Calculated properties

crystal & space group & system & method & remark & result \\
\hline
Ca$_3$Mg$_4$Sc intermetallic & P4/mmm & (110) slab, 10.7-Å-thick slab & r²SCAN & - & density of states N(E) averaged over approximately E$_F$ ± 0.2 eV 0.929 states/eV per atom \\
MnN & I4/mmm & B substituting for N, 1 in 16 & BEEF-vdW & doubtful: it includes the strain energy of another functional's geometry & substitution energy 1.21 eV \\